Computed values

distorted rutile CrF2 [P2_1/c]
functional: PBE
magnetization M: 0.00 μB/atom

PtGeAs [P213]
functional: r²SCAN
volume: 18.4 A^3/atom

Hg3AsO4I [Cc]
functional: HSE06+D3
formation energy: -0.69 eV/atom

Ba4NaB3N6 [Im-3m]
functional: PBE
mass per unit volume: 4.55 g/cm³
decomposition energy (negative if stable): -29 meV atom⁻¹
cohesive energy: 5.20 eV/atom
observed: density 4.61 g/cm³ (cubic, calculated from X-ray cell)

Ta4PtB4 [Immm]
functional: PBE
formation energy: -0.74 eV/atom

FeNaS2 [I-42d]
functional: PBE
highest magnetic moment on any atom: 2.96 Bohr magnetons
saturation magnetization: 0.00 T
energy advantage of parallel spin alignment over the best alternative arrangement: -452 meV per magnetic atom

Fe6Sc2Y [I4_1/amd]
functional: r²SCAN
magnetization M: 1.18 μB/atom

Li3SbS4 [P-43m]
functional: r²SCAN
formation energy: -0.97 eV/atom

PtIn4 [P4/mmm]
functional: r²SCAN
formation energy: -0.33 eV/atom

ZnLi2O2 [Cm]
functional: HSE06
formation energy: -1.71 eV/atom

InAgCs2Cl6 double perovskite
functional: r²SCAN
B0: 30 GPa

Rh3Y [R-3m]
functional: PBE
volume: 17.5 A^3/atom